* Pd2Te3 (R-3m): BEEF-vdW density of states within about 0.2 eV of the Fermi level 0.439 states/eV per atom
* Zr3C (11-20) (R-3m), 8.1 Å slab: HSE06 density of states within about 0.2 eV of the Fermi level 0.791 states/eV per atom
* ordered RuGe0.2Si0.8 (110) (P4/mmm), 6.2 Å slab: PBEsol density of states within about 0.2 eV of the Fermi level 0.584 states/eV per atom
* Ag2Pt (100) (P2/m), 13.8 Å slab: r2SCAN+SOC density of states within about 0.2 eV of the Fermi level 0.409 states/eV per atom
* CuZr2Hf (P4/mmm): r²SCAN density of states within about 0.2 eV of the Fermi level 0.758 states/eV per atom, mean Fermi velocity 2.859 10⁵ m/s
* PtRh2Ir (P4/mmm): r2SCAN+SOC density of states within about 0.2 eV of the Fermi level 1.078 states/eV per atom, mean Fermi velocity 4.447 10⁵ m/s
* Al4Ru5W (110) (P4/mmm), 8.4 Å slab: HSE06 density of states within about 0.2 eV of the Fermi level 0.508 states/eV per atom
* Zr3C2 (R-3m), (11-20) surface, 5.0 Å film: HSE06 density of states within about 0.2 eV of the Fermi level 0.527 states/eV per atom
* ScAs, (001) thin film, approximately 14 Å thick, with Y on the outermost Sc sites: r2SCAN+SOC density of states within about 0.2 eV of the Fermi level 0.103 states/eV per atom
* Ni2RhTe6 (11-20) (P-31m), 10.1 Å slab: r²SCAN density of states within about 0.2 eV of the Fermi level 0.527 states/eV per atom
* Ti2Nb3Ru5, (100) film, about 13 Å thick ({211} on the underlying cubic axes): r²SCAN density of states within about 0.2 eV of the Fermi level 0.674 states/eV per atom
* La2RhPdGe4 (Amm2), (110) surface, 7.7 Å film: r²SCAN density of states within about 0.2 eV of the Fermi level 0.510 states/eV per atom
* Zr2Ru3PdSi3 (Amm2), (110) surface, 3.5 Å film: WC (remark: doubtful) density of states within about 0.2 eV of the Fermi level 0.733 states/eV per atom
* RuTiP (10-10) (P-62m), 5.4 Å slab: r2SCAN+SOC density of states within about 0.2 eV of the Fermi level 0.933 states/eV per atom
* Pd2LaSbP (P4/nmm): MS-B86bl (remark: doubtful) density of states within about 0.2 eV of the Fermi level 0.348 states/eV per atom
* Sc3AsTe (P21/m), (100) surface, 19.2 Å film: r²SCAN density of states within about 0.2 eV of the Fermi level 0.895 states/eV per atom
* Ni2Sc3Mg2, (110) thin film, ~11 Å thick, indexed on the ordered crystal's axes, outermost Mg replaced by Cd: r²SCAN density of states within about 0.2 eV of the Fermi level 0.873 states/eV per atom, spin polarisation near the Fermi level 13.03 %, largest spin moment on one atom 0.522 μB
* ScTe2 (100) (Immm), 11.7 Å slab: BEEF-vdW (remark: doubtful) density of states within about 0.2 eV of the Fermi level 0.430 states/eV per atom
* NiPt2 (001) (I4/mmm), 16.5 Å slab: PBEsol density of states within about 0.2 eV of the Fermi level 1.465 states/eV per atom, spin polarisation near the Fermi level -37.79 %, largest spin moment on one atom 0.843 μB, orbital moment of the most magnetic element 0.023 μB
* Ni3Pd (010) (C2/m), 3.9 Å slab: PBEsol density of states within about 0.2 eV of the Fermi level 1.776 states/eV per atom, spin polarisation near the Fermi level -78.82 %, largest spin moment on one atom 0.871 μB
* Cu5AgNi (11-20) (R3m), 5.2 Å slab: r²SCAN density of states within about 0.2 eV of the Fermi level 0.443 states/eV per atom, spin polarisation near the Fermi level -21.36 %, largest spin moment on one atom 0.742 μB
* InCuAg4 (110) (P4/mmm), 8.4 Å slab: PBEsol density of states within about 0.2 eV of the Fermi level 0.397 states/eV per atom
* Ga3RhLa (100) (I4mm), 6.4 Å slab: PBEsol density of states within about 0.2 eV of the Fermi level 0.743 states/eV per atom
* Cr2La2CSi2 (100) (I4/mmm), 4.0 Å slab: PBEsol density of states within about 0.2 eV of the Fermi level 0.789 states/eV per atom, spin polarisation near the Fermi level -16.46 %, largest spin moment on one atom 0.661 μB